Simulation summary

Al substituting for Ge in Cd2GeAs4 in Pnma (1 in 4) was studied in SevenNet-l3i5 (machine-learned potential), where its energy of substitution equals -0.5 eV.

Within DFT (r2SCAN), a Mo dopant on a Sc site (site 3 of 3) in Sc$_{5}$S$_{6}$ in C2/m (sublattice concentration 1/15) is found to have an energy of substitution of 4.2 eV.

A W dopant on a Hf site in Sc$_{3}$HfPd$_{4}$ in R$\bar{3}$m (sublattice concentration 1/4) was studied in DFT (r2SCAN) (remark: doubtful), where its energy of substitution equals 3.0 eV.

Within OFR2, a Cd dopant on an In site (next to 2 Ga and 10 In) in In$_{6}$Ga in C2/m (sublattice concentration 1/24) (remark: doubtful: it includes the strain energy of another functional's geometry) is found to have an energy of substitution of 0.2 eV.

A Sb dopant on a S site (site 3 of 4) in Zn$_{8}$S$_{4}$Se$_{3}$Te in P3m1 (sublattice concentration 1/12) was studied in DFT (r2SCAN), where its energy of substitution equals 3.1 eV.

Within vdW-DF3-opt2, a Sn dopant on a Si site in SrRhCoSi$_{2}$ in I$\bar{4}$m2 (sublattice concentration 1/10) (remark: doubtful: it includes the strain energy of another functional's geometry) is found to have an energy of substitution of 1.0 eV.

A Mn dopant on a Cr site (site 2 of 2) in Cr$_{2}$WMoC$_{4}$ in Pmm2 (sublattice concentration 1/8) was studied in DFT-PBEsol, where its energy of substitution equals 0.2 eV.

Within PET-OMat-S (machine-learned potential), a Se dopant on a S site (2-fold site) in stibnite diantimony trisulfide in Pnma (sublattice concentration 1/24) (remark: doubtful: it includes the strain energy of another functional's geometry) is found to have an energy of substitution of 0.0 eV.

An As dopant on a Te site (site 2 of 4) in W$_{3}$VS$_{4}$Te$_{4}$ in P3m1 (sublattice concentration 1/16) was studied in rVV10, where its energy of substitution equals 0.3 eV.

A S dopant on an O site (site 1 of 3) in distrontium stannate in P4$_{2}$/ncm (sublattice concentration 1/16) was studied in DFT-PBEsol, where its energy of substitution equals 3.6 eV.

Within DFT (r2SCAN), a Ge dopant on an Al site (next to 6 C) in aluminium monoxycarbide in R$\bar{3}$m (sublattice concentration 1/16) (remark: doubtful) is found to have an energy of substitution of 4.2 eV.

Within DFT (LDA), I substituting for Se in MgHg3Se4 in P-43m (1 in 16) (remark: doubtful: it includes the strain energy of another functional's geometry) is found to have an energy of substitution of 0.0 eV.

Within DFT (r2SCAN), a Pb dopant on a Li site in Na$_{2}$LiRhH$_{6}$ in Fm$\bar{3}$m (sublattice concentration 1/4) (remark: doubtful) is found to have an energy of substitution of 3.8 eV.

A Zn dopant on an Al site in Ir$_{7}$Al in Fm$\bar{3}$m (sublattice concentration 1/4) was studied in hybrid DFT (HSE06), where its energy of substitution equals 1.7 eV.

Within DFT (r2SCAN), a Mn dopant on a Sc site (next to 4 Ni, 1 Pd and 3 Zn) in Sc$_{4}$PdNi$_{2}$Zn in R$\bar{3}$m (sublattice concentration 1/16) is found to have an energy of substitution of 0.8 eV.

A Zr dopant on a Ti site in L10 titanium monoaluminide (sublattice concentration 1/16) was studied in r²SCAN+SOC (remark: doubtful: it includes the strain energy of another functional's geometry), where its energy of substitution equals 0.1 eV.

In substituting for Cd in Ba2CdSe3 in Pnma (1 in 8) was studied in hybrid DFT (HSE06) (remark: doubtful: it includes the strain energy of another functional's geometry), where its energy of substitution equals 1.2 eV.

Sn substituting for As (site 2 of 2) in In7P3As4 in R3 (1 in 8) was studied in PET-OMat-S (machine-learned potential), where its energy of substitution equals 1.3 eV.

Within hybrid DFT (HSE06), Sb substituting for Te in a sheet of Ti2TeSe6 (1 in 5) (remark: doubtful: it includes the strain energy of another functional's geometry) is found to have an energy of substitution of -0.6 eV.

A Bi dopant on a Sn site (site 2 of 3) in Pb$_{3}$Sn$_{3}$SSe$_{5}$ in P3m1 (sublattice concentration 1/12) was studied in WC (remark: doubtful: it includes the strain energy of another functional's geometry), where its energy of substitution equals 0.4 eV.

A Ni dopant on a Ti site in r-TiAl$_{2}$ (sublattice concentration 1/8) was studied in DFT (LDA) (remark: doubtful: it includes the strain energy of another functional's geometry), where its energy of substitution equals 1.0 eV.

A Mg dopant on a Ti site in ZrTi$_{6}$Sb$_{6}$ in P6/mmm (sublattice concentration 1/12) was studied in DFT-PBEsol, where its energy of substitution equals 1.3 eV.

An As dopant on a S site (site 3 of 7) in TaMo$_{3}$S$_{7}$Se in P3m1 (sublattice concentration 1/28) was studied in DFT (r2SCAN) (remark: doubtful: it includes the strain energy of another functional's geometry), where its energy of substitution equals 2.4 eV.

Sc substituting for Y (site 1 of 3) in monoclinic Y2O3 in C2/m (1 in 18) was studied in DFT-PBEsol, where its energy of substitution equals 0.5 eV.

Within TPSS, an Ag dopant on a Ru site in CaRuRhC$_{2}$ in I$\bar{4}$m2 (sublattice concentration 1/5) (remark: doubtful: it includes the strain energy of another functional's geometry) is found to have an energy of substitution of 2.1 eV.

A Cd dopant on an In site in Rh$_{7}$In in Fm$\bar{3}$m (sublattice concentration 1/4) was studied in DFT-PBEsol, where its energy of substitution equals 0.9 eV.

Within hybrid DFT (HSE06), an Al dopant on a Sn site in AuSnBi in P3m1 (sublattice concentration 1/9) (remark: doubtful: it includes the strain energy of another functional's geometry) is found to have an energy of substitution of 0.1 eV.

Within WC, a Pd dopant on an Au site (next to 6 Al) in Sr$_{2}$Au$_{5}$Al$_{5}$ in Pmmm (sublattice concentration 1/10) (remark: doubtful: it includes the strain energy of another functional's geometry) is found to have an energy of substitution of -0.4 eV.

Ag substituting for Cu (site 3 of 3) in NiCu2Zn3 in P-3m1 (1 in 12) was studied in MS-B86bl (remark: doubtful: it includes the strain energy of another functional's geometry), where its energy of substitution equals 0.3 eV.

Within optB88-vdW, a Se dopant on a S site in 1T-niobium(IV) sulfide (sublattice concentration 1/18) (remark: doubtful: it includes the strain energy of another functional's geometry) is found to have an energy of substitution of 0.6 eV.

A Mg dopant on a Zn site (next to 3 In and 6 Sc) in ScZnIn in P31m (sublattice concentration 1/9) was studied in DFT-PBEsol, where its energy of substitution equals 0.6 eV.

Within DFT-PBEsol, a Ca dopant on a Sr site in SrPt$_{4}$Ga$_{2}$Al in R$\bar{3}$m (sublattice concentration 1/4) is found to have an energy of substitution of 0.0 eV.